[r²SCAN] Mo₆Ta₅Zr (#71): imaginary part of the interband dielectric function at 0.5 eV = 62, imaginary part of the interband dielectric function at 0.75 eV = 37, imaginary part of the interband dielectric function at 1 eV = 31, imaginary part of the interband dielectric function at 1.25 eV = 30, imaginary part of the interband dielectric function at 1.5 eV = 14, imaginary part of the interband dielectric function at 2 eV = 15
[r²SCAN] barium metal (#70): average Bader volume per Ba atom = 65.7 Å^3
[r²SCAN] β-Al₉Cr₃Si: magnetic moment per atom = 0.1 μB/atom
[r²SCAN] SrMg2Pt2 (I4/mmm): average QTAIM charge of Sr = 1.42 e, average QTAIM charge of Mg = 1.52 e, average QTAIM charge of Pt = -2.23 e
[HSE06] Cl₅KTh (#15): theoretical minimum vertical gap between the valence and conduction bands = 5.89 eV, theoretical fundamental gap including spin–orbit effects = 5.80 eV, theoretical SOC-corrected minimum direct gap = 5.81 eV
[r²SCAN] AuRuZr₂ (#123), 99Ru Mössbauer parameters: Ru Mössbauer shift δ (w.r.t. Ru metal) = 0.03 mm/s, Ru quadrupole coupling constant = 0.07 mm/s, electric field gradient Vzz at Ru = 0.92 ×10²¹ V/m², asymmetry parameter of the electric field gradient at Ru = 0.00
[r2SCAN+rVV10] Br₉Cs₃In₂ (#194): energy above hull (E_hull) = 0.0 meV per atom, E_coh = 3.03 eV/atom, crystallographic density Dx = 4.60 g/cc
[r2SCAN+rVV10] rhombohedral graphite (carbon) (#166): shear elastic modulus = 121 GPa, elastic modulus (E) = 292 GPa, Poisson's ratio (μ) = 0.20, crystallographic density Dx = 2.28 g/cc, bulk modulus of elasticity = 37.7 GPa, Ranganathan–Ostoja-Starzewski anisotropy index = 103 [observed: C (diamond, Fd-3m): shear modulus = 535.7 GPa (298 K, isotropic average), Young's modulus = 1000 GPa (type IIa), Poisson's ratio = 0.07 (CVD), bulk modulus = 443 GPa; C (phase not stated): density = 3.52 g/cm³ (single crystal, 298 K, listed as crystal)]